PBE+D3(BJ) gives trigonal Ga8Se7S [P3m1] a volume of 24.1 Å³ per atom. PBE gives orthorhombic Sr2InNbS6 [Pmm2] a mean electron effective mass of 0.75 electron masses. rigid-ion Morse (force field) gives θ-Al2O3 [C2/m] (+2% biaxial strain in the (001) plane) an energy relative to the unstrained cell of 7.991 meV/atom and a mean in-plane stress, positive in tension of 7.248 GPa. MACE-MPA-0 (machine-learned potential) predicts that tetragonal Sr3Zr2SnO9 [P4/mmm] has a formation energy of -3.01 eV per atom. PBE gives NbMoN2 [P63/mmc] (+1.5% biaxial strain in the (0001) plane) a lattice constant a of 2.932 Å, a lattice constant c of 11.49 Å, a density of 8.419 g/cm³, a mean distance to the nearest neighbour of 2.194 Å, a shortest distance from N to its first shell of neighbours of 2.167 Å and a longest distance from N to its first shell of neighbours of 2.275 Å. PBE gives rhombohedral SrAl2ZrO6 [R32] a mean electron effective mass of 1.82 electron masses. LDA gives TiNb2N3 [I4/mmm] (on the lattice of HfNb2N3) a density of states within about 0.2 eV of the Fermi level of 0.556 states/eV per atom. PBE+D3(BJ) predicts that trigonal InGa3Se2S2 [P3m1] ((0001) biaxial strain, ε = +2.4%) has a calculated band gap of 0.46 eV. SevenNet-l3i5 (machine-learned potential) gives an ultrathin sheet of Sn3PbS2Se2 (isotropic in-plane strain of +1.5%) an energy relative to the unstrained cell of 2.655 meV/atom and a mean in-plane stress, positive in tension of 0.587 N/m. GFN1-xTB (tight binding) predicts that monoclinic W2MoS6 [Cm] has a hole mass (harmonic mean over directions) of 0.686 m_e. PBEsol predicts that orthorhombic vanadium pentoxide [Pbam] has a lattice constant a of 5.152 Å, a lattice constant b of 11.68 Å, a lattice constant c of 3.237 Å, a density of 3.102 g/cm³ and a mean distance to the nearest neighbour of 1.697 Å. In experiments on V2O5 (Pmmn), the density is 3.36 g/cm³ (293 K). PBEsol gives trigonal ScAl4BN6 [P3m1] a hole mass (harmonic mean over directions) of 1.068 m_e.